First-principles data

crystal & case & method & remark & stable defect charge at EF − EV = 0, with EV that of In0.5Ga0.5As [e] & lowest-energy charge state with the Fermi level at the In0.5Ga0.5As CBM [e] \\
\hline
As dangling bond (backed by two Ga and one In) with O in place of the As near the interface of Al2O3 on In0.5Ga0.5As(110) & in In0.5Ga0.5As, 1.0 Å from interface 2 (lower (110) face of In0.5Ga0.5As, against Al2O3) & TASK & one site in one model; shallow levels aren't counted; the defect moves or rebonds away from this site; a nearby site is lower; a lower state of another sort isn't counted; includes a wider rearrangement of the stack & 0.00 & -2 \\